| Crystal | System | Functional | Remark | Initial-state O 1s binding-energy shift (relative to its element's mean in the defect-free film) [eV] | Initial-state O 1s binding-energy shift (relative to the same atom without the defect) [eV] |
|---|---|---|---|---|---|
| a-InGaZnO4 (low density, 5.24 g/cc) | O atom (bonded to 2 In and 2 Zn; 3.12 Å from the defect) at interstitial H (charge -1; as a hydroxyl; nearest metals Zn at 2.5 Å, Ga at 2.7 Å, In at 2.9 Å, Ga at 3.3 Å and Ga at 3.6 Å) | DFT-r2SCAN | not checked against measurements; a learned potential made the glass; metals trap two of the electrons, and in HSE06 such forms are almost never as stable as charge +1; includes a lasting rearrangement of the glass; without the cell's charged background, about 0.2 eV higher per unit of positive charge; with the core hole its sign may differ | -0.33 | -0.13 |
| amorphous In-Ga-Zn-O (In:Ga:Zn = 1:1:2) | O atom (bonded to 1 Ga and 3 Zn; 3.04 Å from the defect) at interstitial H (charge -1; as a hydroxyl; nearest metals Zn at 2.5 Å, Zn at 2.5 Å, Zn at 2.6 Å, Ga at 2.7 Å and In at 2.8 Å) | DFT-r2SCAN | not checked against measurements; a learned potential made the glass; metals trap two of the electrons, and in HSE06 such forms are almost never as stable as charge +1; includes a lasting rearrangement of the glass; without the cell's charged background, about 0.2 eV higher per unit of positive charge; with the core hole its sign may differ | -0.05 | 0.04 |
| non-crystalline In-Ga oxide of metal composition In:Ga = 1:2 | O atom (bonded to 1 In and 2 Ga; 2.43 Å from the defect) at interstitial H (charge -1; as a hydroxyl; nearest metals Ga at 2.3 Å, Ga at 2.5 Å, In at 2.7 Å, Ga at 2.9 Å and In at 3.1 Å) | DFT-r2SCAN | not checked against measurements; a learned potential made the glass; metals trap two of the electrons, and in HSE06 such forms are almost never as stable as charge +1; without the cell's charged background, about 0.2 eV higher per unit of positive charge; with the core hole its sign may differ | -0.82 | -0.04 |
| non-crystalline In-Ga oxide of metal composition In:Ga = 3:1 | O atom (bonded to 3 In; to 4 In without the defect; 3.55 Å from the defect) at interstitial H (charge -1; as a hydroxyl; nearest metals In at 2.6 Å, In at 2.7 Å, In at 2.8 Å, In at 2.9 Å and In at 3.1 Å) | DFT-r2SCAN | not checked against measurements; a learned potential made the glass; it may ionize in a larger cell; metals trap two of the electrons, and in HSE06 such forms are almost never as stable as charge +1; without the cell's charged background, about 0.2 eV higher per unit of positive charge; with the core hole its sign may differ | -0.17 | -0.12 |
| amorphous Ga2O3 | O atom (bonded to 4 Ga; 3.38 Å from the defect) at interstitial H (charge -1; as a hydroxyl; nearest metals Ga at 2.4 Å, Ga at 2.4 Å, Ga at 2.5 Å, Ga at 2.8 Å and Ga at 3.2 Å) | DFT-r2SCAN | not checked against measurements; a learned potential made the glass; metals trap two of the electrons, and in HSE06 such forms are almost never as stable as charge +1; includes a lasting rearrangement of the glass; without the cell's charged background, about 0.2 eV higher per unit of positive charge; with the core hole its sign may differ | -0.06 | -0.04 |
| amorphous In-Ga-Zn-O (In:Ga:Zn = 4:1:1) | O atom (bonded to 2 In and 1 Zn; 3.98 Å from the defect) at an O vacancy holding one H (charge +1; as H on metal; the missing O was bonded to 4 In; nearest metals In at 2.0 Å, In at 2.3 Å, In at 2.6 Å, In at 2.6 Å and In at 3.5 Å) | DFT-r2SCAN | not checked against measurements; a learned potential made the glass; without the cell's charged background, about 0.2 eV higher per unit of positive charge; with the core hole its sign may differ | -0.14 | 0.18 |
| amorphous In-Ga-Zn-O (In:Ga:Zn = 3:2:1) | O atom (bonded to 2 Ga and 2 Zn; 3.89 Å from the defect) at an O vacancy holding two H (charge 0; as two H on metals; the missing O was bonded to 2 In, 1 Ga and 1 Zn; nearest metals Zn at 1.9 Å, Ga at 2.1 Å, In at 2.5 Å, In at 3.1 Å and In at 3.6 Å) | DFT-r2SCAN | not checked against measurements; a learned potential made the glass; with the core hole its sign may differ | 0.42 | -0.02 |
| amorphous In-Ga-Zn-O (In:Ga:Zn = 10:1:1) | O atom (bonded to 3 In; 3.56 Å from the defect) at an O vacancy holding one H (charge +1; as H on metal; the missing O was bonded to 2 In and 1 Ga; nearest metals Ga at 2.0 Å, In at 2.4 Å, In at 2.7 Å, In at 3.1 Å and In at 3.3 Å) | DFT-r2SCAN | not checked against measurements; a learned potential made the glass; without the cell's charged background, about 0.2 eV higher per unit of positive charge; with the core hole its sign may differ | 0.25 | 0.16 |
| amorphous In-Ga-Zn-O (In:Ga:Zn = 4:2:3) | O atom (bonded to 2 In, 1 Ga and 1 Zn; 3.72 Å from the defect) at an O vacancy holding two H (charge 0; as two H on metals; the missing O was bonded to 4 In; nearest metals In at 2.1 Å, In at 2.2 Å, In at 2.6 Å, In at 2.6 Å and In at 3.3 Å) | DFT-r2SCAN | not checked against measurements; a learned potential made the glass; with the core hole its sign may differ | -0.57 | -0.28 |
| amorphous In-Ga-Zn-O (In:Ga:Zn = 1:2:1) | O atom (bonded to 1 In and 2 Zn; to 2 In and 1 Zn without the defect; 3.48 Å from the defect) at an O vacancy holding one H (charge -1; as H on metal; the missing O was bonded to 1 Ga and 3 Zn; nearest metals Zn at 1.7 Å, Zn at 1.8 Å, Zn at 2.3 Å, Ga at 2.8 Å and In at 3.5 Å) | DFT-r2SCAN | not checked against measurements; a learned potential made the glass; metals trap two of the electrons, and in HSE06 such forms are almost never as stable as charge +1; without the cell's charged background, about 0.2 eV higher per unit of positive charge; with the core hole its sign may differ | -0.79 | -0.75 |
| amorphous In-Ga-Zn oxide (In:Ga:Zn = 2:1:1) | O atom (bonded to 3 In and 1 Ga; 2.78 Å from the defect) at an O vacancy holding one H (charge +1; as H on metal; the missing O was bonded to 3 In and 1 Zn; nearest metals In at 1.9 Å, In at 2.2 Å, In at 2.3 Å, Ga at 3.5 Å and Zn at 3.5 Å) | DFT-r2SCAN | not checked against measurements; a learned potential made the glass; includes a lasting rearrangement of the glass; without the cell's charged background, about 0.2 eV higher per unit of positive charge; with the core hole its sign may differ | 0.40 | 0.06 |
| non-crystalline In-Zn oxide of metal composition In:Zn = 1:3 | O atom (bonded to 1 In and 3 Zn; 2.81 Å from the defect) at interstitial H (charge -1; as a hydroxyl; nearest metals Zn at 2.3 Å, Zn at 2.3 Å, Zn at 2.4 Å, Zn at 2.5 Å and Zn at 2.7 Å) | DFT-r2SCAN | not checked against measurements; a learned potential made the glass; it may ionize in a larger cell; metals trap two of the electrons, and in HSE06 such forms are almost never as stable as charge +1; includes a lasting rearrangement of the glass; without the cell's charged background, about 0.2 eV higher per unit of positive charge; with the core hole its sign may differ | 0.03 | -0.04 |